Calculated properties

Task: estimate the rMS-RPBEl result for BaPd2O3 (Cmmm).
Answer: mean density of states in a window of roughly ±0.2 eV centred on E$_F$ 0.436 states/eV per atom

Q: What does PET-OMat-S (machine-learned potential) give for W3Ta2TiAl2 (Pm) (remark: without LO-TO splitting)?
A: The highest phonon wavenumber at q = 0 (without LO–TO splitting) is 341 cm^-1.

Task: estimate the PBEsol result for trigonal RhBaPO$_6$ (P-31c).
Answer: atomic volume 13.3 Å³/atom

Q: What does HSE06 give for Cd4HgS3Te2 (Cm)?
A: The calculated band gap is 1.01 eV.

Task: estimate the LDA result for trigonal Mg$_2$HgS$_2$Se (P3m1).
Answer: atomic volume 23.9 Å³/atom

Task: estimate the AM05 result for cubic Mo$_5$MgS$_8$ (F-43m).
Answer: atomic volume 18.1 Å³/atom

Q: What does MS0 give for trigonal PbSi$_5$CGe$_5$ (P3m1)?
A: The mean density of states in a window of roughly ±0.4 eV centred on E$_F$ is 0.134 states/eV per atom.

Task: estimate the HSE06 result for In2Ga3AsSb4 (R3m).
Answer: calculated minimum direct band gap 0.174 eV

Task: estimate the r²SCAN result for tetragonal AlZn$_7$Eu$_2$ (P-4m2) (remark: doubtful: it includes the strain energy of another functional's geometry).
Answer: formation energy from the elements -0.31 eV per atom

Q: What does PET-OMat-S (machine-learned potential) give for tetragonal ZnPt$_4$Fe (P4/mmm) (-3% equibiaxial strain in (001))?
A: The atomic volume is 14.3 Å³/atom.

Task: estimate the MS0 result for orthorhombic K$_4$Cs$_2$I$_5$Br (Amm2).
Answer: calculated minimum direct band gap 4.587 eV

Task: estimate the PET-OMat-S (machine-learned potential) result for tetragonal Co$_4$FeMn$_3$ (P4/mmm).
Answer: lowest optical phonon frequency at Γ (imaginary shown as negative) 108.1 cm^-1